Simulation summary

Task: estimate the ωB97X-D3(BJ) result for gaseous MoFCl5⁺ (doublet, cation of: pentachlorofluoromolybdenum).
Answer: Mo–F interatomic distance 1.819 Å, shortest Mo–Cl bond length (central atom to ligand) 2.165 Å, center-to-ligand d_max(Mo–Cl) 2.411 Å, Cl-Mo-Cl bond angle (min.) 63 degrees, widest angle at molybdenum between two Mo–Cl bonds 156 degrees and smallest Cl–Mo–F bond angle 83 degrees

Q: What does ωB97X-D3(BJ) give for the gas-phase reaction MoF6 + cyclo[CH2SiH2CH2SiH2] → Mo(CH2SiH2CH2SiH2F)F5 (second reactant: a molecular model of a carbosilane ring of two Si; surface modeled: a low-k organosilicate)?
A: The Mo–F distance in the product (broken bond) is 4.31 Å, the Mayer bond order between the formerly bonded Mo and F atoms in the product is 0.00, the Mo-C distance in the product (new bond) is 2.07 Å, the MBO(Mo–C) for the new bond in the product is 1.15, the Si-F distance in the product (new bond) is 1.61 Å and the MBO(Si–F) for the new bond in the product is 1.03.

Q: What does ωB97X-D3(BJ) give for the gas-phase abstraction MoF6 + SiH3 → MoF5 + SiH3F?
A: The Mo–F interatomic distance for the bond that reacts in the first reactant is 1.82 Å, the Mo–F Mayer bond order in the first reactant (reacting bond) is 0.97 and the Hirshfeld charge q_Mo in reactant 1 is 1.15 e.

Task: estimate the ωB97X-D3(BJ) result for the association complex formed by MoO₂F₂ and AlCl₃ in the gas phase before they exchange ligands to yield MoO₂ClF and AlCl₂F (2S+1 = 1).
Answer: scissile Mo–F bond distance 1.84 Å, Mo-F Mayer bond order (bond broken by the reaction) 0.89, scissile Al–Cl bond distance 2.24 Å, Al-Cl Mayer bond order (bond broken by the reaction) 0.68, Mo–Cl distance (bond formed in the reaction) 2.56 Å and Mayer bond order for the molybdenum–chlorine bond established in the course of the reaction 0.62